O2 interstitial in amorphous InGaZnO4, adjacent to a void, where the charge 0 state is a triplet O2 molecule with no metal bound to either O, Fermi energy at the conduction band edge, relative to gaseous O2 / HSE06 (relaxed in HSE06) (remark: a learned potential made the glass; not checked against measurements, and a related check on crystals missed; without dispersion; one site in one model; includes a lasting rearrangement of the glass) / energy of formation for charge state -1: -0.18 eV / energy of formation for charge state -2: -0.65 eV
H-covered Ru(0001) (θ = 1 ML, fcc sites), C atom (in C4HF6; bonded to 2 F and C) of reacted hexafluorobutadiene (turned into C4HF6 (with H from the slab, on Ru)), adsorbed at an areal density of 0.99/nm² / PBEsol ΔSCF on r2SCAN+rVV10 geometries (remark: not checked against measurements; other products may be lower) / C 1s core-level shift relative to C bonded to 2 F and one C in gas-phase C4F6 after adding the work function of the adsorbate-free surface: -2.74 eV
HF on GaN(0001) carrying F at a 3:4 ratio to the top Ga atoms, molecular adsorbate, areal density 0.95 nm⁻² / r2SCAN+rVV10 (remark: partly dissociated, with a bond stretched by over 18%; the slab has an unscreened polarization field; a bond of the surface opens) / shortest F_ads–Ga_surf bond distance: 1.89 Å / shortest H_ads–F_surf bond distance: 1.17 Å / minimum H···F distance of the F–H···F hydrogen bonds donated by the adsorbate: 1.17 Å / largest-magnitude change in F-H bond length on adsorption (signed): 0.210 Å
BPSG oxide with atomic ratios B/Si = 3/14 and P/Si = 2/14 (simulation cell Si28B6P4O75), reaction P-O + NH3 → P-NH2 + H-O of one molecule with one P-O bond, at one 1.58 Å bond picked for a low transition state and for a low product, with the attacked P bonded to 4 O, and the leaving O to 1 P and 1 Si at an angle of 122° to the bond / transition-state theory on r2SCAN+rVV10 (remark: not checked against measurements; the glass is a bond-switching model; other bonds change too; no tunnelling or back reaction) / base-10 logarithm of the per-bond reaction rate in s⁻¹ under equilibrium with the gas phase (p = 1 bar, T = 400 °C): -3.2 / base-10 logarithm of the per-bond reaction rate in s⁻¹ under equilibrium with the gas phase (p = 1 bar, T = 900 °C): 0.3
CH2CHC* decomposition to CHCHC* + H* on the Si termination of C49-TiSi2(021) in the a < c < b cell setting / harmonic transition-state theory on r2SCAN+rVV10//rev-vdW-DF2 (remark: the same calculation in rev-vdW-DF2 missed its lab check on barriers) / 200 °C forward rate constant, log10(k/s⁻¹): 3.6 / 300 °C forward rate constant, log10(k/s⁻¹): 5.2 / 400 °C forward rate constant, log10(k/s⁻¹): 6.4 / log10 of the reverse rate coefficient in s⁻¹ per surface site at 300 °C, for unit coverages of the reacting species: 1.9
amorphous oxide with a metal composition of In:Ga:Zn = 1:2:1, Ga atom (bonded to 4 O; to 5 O without the defect; 2.37 Å from the defect) at an O vacancy holding one H (charge +1; as H on metal; the missing O was bonded to 1 In, 2 Ga and 1 Zn; nearest metals Zn at 1.9 Å, In at 2.0 Å, Ga at 2.4 Å, Ga at 2.9 Å and Ga at 3.2 Å) / LAK on r2SCAN geometries (remark: such values missed their lab check; a learned potential made the glass; includes a lasting rearrangement of the glass) / C_Q(⁷¹Ga): 24.2 MHz
aqueous cleavage of the Si-N bond of Si(NHSiH3)2F-NHSiH3 (a cluster model of silicon nitride) by H2O2 (keeping its O-O bond), associative attack at 1 molar etchant, with 3 more water molecules included explicitly / ωB97M-V/SMD//B3LYP-D4 (remark: this method missed its lab check) / reactant complex (RC) electronic energy relative to infinitely separated reactants: -29.9 kJ/mol / relative electronic energy of TS1 (Si–O formation and H transfer, separated reactants set to zero): -4.9 kJ/mol / Eel(INT1, adduct) − Eel(separated reactants): -5.4 kJ/mol / Eel(TS2, H transfer) − Eel(separated reactants): -5.2 kJ/mol / electronic energy of the second reaction intermediate (adduct) measured from the reactants at infinite separation: -45.7 kJ/mol / electronic energy ΔE of the third reaction intermediate (adduct) measured from the separated reactants: -44.2 kJ/mol
bare Cu(111) slab, surface Cu atom (bonded to 9 Cu, and to Si of the adsorbate; level with the adsorbate-free surface's top heavy atom; Cu-Cu 2.49 to 2.58 Å, Cu-adsorbate Si 2.83 Å) beside reacted SiHCl3 (split into Cl2HSi (on Cu) and Cl (on Cu)), adsorbed at an areal density of 1.14/nm² / PBEsol ΔSCF on r2SCAN+rVV10 geometries (remark: its lab check passed, but had no case like this; other products may be lower) / Fermi-referenced Cu 2p3/2 XPS binding energy calibrated to a single measured peak: 932.60 eV / EB(Cu 2p3/2) − EB(substrate Cu 2p3/2): -0.21 eV
bare Mo(110) slab, surface Mo atom (bonded to 10 Mo, and to 2 Cl of the adsorbate; 0.1 Å above the adsorbate-free surface's top heavy atom) beside reacted GaCl3 (split into Ga (on Mo) and 3 × Cl (on Mo)), adsorbed at an areal density of 0.89/nm² / RPBE ΔSCF on r2SCAN+rVV10 geometries (remark: its lab check passed, but had no case like this; other products may be lower) / Fermi-referenced Mo 3d5/2 XPS binding energy calibrated to a single measured peak: 227.83 eV / EB(Mo 3d5/2) − EB(substrate Mo 3d5/2): -0.07 eV
V_O–2H complex near the interface of a-SiO2 on a-InGaZnO4, 5.6 Å from interface 1 on the amorphous SiO2 side / TASK (remark: one site in one model; the passivant doesn't stay bonded at the defect; includes a wider rearrangement of the stack; an unsure charge correction; the same calculation in HSE06 missed its lab check) / (+4/+2) charge transition level above the VBM of amorphous InGaZnO4: 1.56 eV
gaseous AlH3, N2 bath gas at 100 Pa, reactant at 10 Pa / unimolecular rate theory on ωB97M(2)//PBE0-D3(BJ) (remark: the same calculation in ωB97M-V missed its lab check on main-group rates) / log10 of the total first-order rate constant for one-step unimolecular decomposition, in s⁻¹, at 100 °C: -28.4 / log10 of the total first-order rate constant for one-step unimolecular decomposition, in s⁻¹, at 200 °C: -20.1 / log10 of the total first-order rate constant for one-step unimolecular decomposition, in s⁻¹, at 300 °C: -14.7 / log10 of the total first-order rate constant for one-step unimolecular decomposition, in s⁻¹, at 400 °C: -10.9
decomposition of surface-bound SiH2SiH2 to 2 surface-bound SiH2 fragments on cobalt/silicon-terminated CoSi(100) / harmonic transition-state theory on RPBE//rev-vdW-DF2 (remark: the saddle has no imaginary mode on a rigid slab) / 200 °C forward rate constant, log10(k/s⁻¹): 6.7 / 300 °C forward rate constant, log10(k/s⁻¹): 7.8 / 400 °C forward rate constant, log10(k/s⁻¹): 8.7 / log10 of the reverse rate coefficient in s⁻¹ per surface site at 300 °C, for unit coverages of the reacting species: 10.4
zinc-blende GaAs (space group F-43m), Au on Ga's site, charge -2, no free-carrier scattering, 1e20 defects/cm³ / r2SCAN + T-matrix and Boltzmann transport (remark: this method missed its lab check on dopants that give free carriers; the defect's scattering is probably a little low) / average phonon-defect scattering rate at 0.5 THz: 0.081 ns⁻¹ / average phonon-defect scattering rate at 1 THz: 12 ns⁻¹ / average phonon-defect scattering rate at 1.5 THz: 38 ns⁻¹ / average phonon-defect scattering rate at 2 THz: 40 ns⁻¹ / average phonon-defect scattering rate at 3 THz: 63 ns⁻¹ / average phonon-defect scattering rate at 4 THz: 16 ns⁻¹
outward diffusion of H at the ferromagnetic Co(0001) surface, 2.1 H atoms/nm², from its most stable site 2.15 to 4.3 Å deep to that up to 2.15 Å deep / BEEF-vdW on rescaled rev-vdW-DF2 geometries / overall energy barrier without zero-point correction: 0.63 eV
reaction In(OAc)2(g) + e⁻ → In(OAc)(g) + OAc⁻(g) / B2GP-PLYP-D3(BJ)//ωB97X-D3(BJ) (remark: not checked against measurements) / thermodynamic threshold (T = 0 K): -1.14 eV
Rh (space group Fm-3m), free-standing 0.44 nm thick (111) film, 2 atomic layers, 300 K, current along [10-1] / r2SCAN (remark: not checked against measurements; the relaxation wasn't fully converged; magnetic here, unlike the bulk, perhaps spuriously; its moments are unsure; another spin state competes) / conductance per unit width in the ballistic limit (Fermi energy shifted by -0.2 eV): 11.8 G₀/nm / conductance per unit width in the ballistic limit (Fermi energy shifted by -0.1 eV): 11.9 G₀/nm / conductance per unit width in the ballistic limit (Fermi energy shifted by +0.1 eV): 10.9 G₀/nm / conductance per unit width in the ballistic limit (Fermi energy shifted by +0.2 eV): 11.4 G₀/nm
Pca2_1 HfO2 (001) slab in vacuum (6 cation layers), polar axis: c, cell area: 26 Å², adsorbed H2O: 2 per face, H⁺ moved from positive to negative face: 1 / one-shot HSE06 on r2SCAN+rVV10 orbitals and geometries (remark: this method missed its lab check; sensitive to the arrangement of H; the k-mesh can miss a band edge) / ionization energy from the bulk VBM at the positive polar surface: 6.85 eV / bulk-based ionization potential (IP) of the negative polar face: 6.09 eV
Si(111), with one H on each top Si atom, etch step (*Si)GeI3 + H(g) → *Si• + GeHI3(g) (H• breaking the last Ge-Si back bond, from the Ge side), 1.15 nm² cell / r2SCAN+rVV10 / ΔZPE of activation from the adsorbed state: 0.02 eV / difference in zero-point vibrational energy between the transition state and the separated reactants: 0.04 eV / zero-point correction to the adsorption energy before reaction: 0.02 eV / ZPE correction to the reaction energy (separated reactants → separated products): 0.19 eV
free pair of neutral nickel and zinc atoms, lowest-lying state found, classical elastic scattering, repulsive part of the interaction, vs. relative kinetic energy / scalar-relativistic CCSD(T) (remark: not checked against measurements) / MTCS at 100 eV: 3.50 Å² / MTCS at 300 eV: 2.19 Å²
Ge-Si oxidation reaction of GeH2(SiH3)-SiH3 (a molecular model of SiGe) with aqueous peroxyacetic acid, etchant conc. 1 M, single-step oxidation, 3 added explicit H₂O / ωB97M-V/C-PCM//B3LYP-D4 (remark: this method missed its lab check) / G(reactant complex) − G(separated reactants) at 25 °C: 35.8 kJ/mol / Gibbs energy of the transition state relative to the separated reactants (Ge-O forms, Si-O forms, Ge-Si breaks, O-O breaks and 2 H transfers, 25 °C): 125.3 kJ/mol / ΔG of the product complex vs. separated reactants (25 °C): -389.5 kJ/mol
dissociative ionization of gaseous RuClBr2 into RuClBr + Br⁺ + 2 e⁻ by electron impact / ωB97M-V//ωB97X-D3(BJ) (remark: not checked against measurements) / thermodynamic threshold (T = 0 K): 13.46 eV
gaseous FeI(CO)2, name: dicarbonyliodoiron / binary-encounter-Bethe (BEB) theory on Hartree-Fock orbitals with an ωB97M-V threshold (remark: not checked against measurements; Hartree-Fock's electronic state may differ from DFT's) / peak total electron-impact ionisation cross-section: 12.9 Å² / electron kinetic energy at the ionisation cross-section peak (E_peak): 74 eV
the gas-phase oxidative addition MoI4 + NH3 → MoH(NH2)I4 / ωB97M-V//ωB97X-D3(BJ) (remark: this method missed its lab check on activation energies) / activation enthalpy ΔH‡ at 298 K for the singlet pathway from isolated reactants: 168.0 kJ/mol
bcc Mo(110) / 4 atomic planes of hcp Ti(0001) / hcp Ru(0001) junction, stack listed bottom to top, 11:10:12 surface unit cells, maximum strain 3.6%, twist between close-packed rows of successive crystals 0° then 28° / PBEsol + Landauer transport (remark: the same calculation in r2SCAN missed its lab check on sharp joins of pure metals; an idealized interface) / ASR (area-specific resistance): 2.46 fΩ m² / mean electron reflectance for upward incidence from the lower Mo: 73.9 % / average reflection probability R for electrons incident from the upper Ru side: 81.1 % / area-normalized Landauer conductance: 0.3156 ×10¹⁵ S/m²